First-principles data

| Compound | Space group | System | Theory | Remark | E$_{surf}$ [J m⁻²] |
|---|---|---|---|---|---|
| zinc-blende boron phosphide(311) surface | - | - | DFT-r2SCAN | may be polar | 2.20 |
| PtS2 | R-3m | (0001) surface | r²SCAN+D4 | - | 0.15 |
| Y$_2$In$_3$(110) surface | #127 | - | DFT-r2SCAN | - | 1.03 |
| Mg$_2$TeO$_5$(10$\bar{1}$) surface | #15 | - | r²SCAN+rVV10 | - | 1.34 |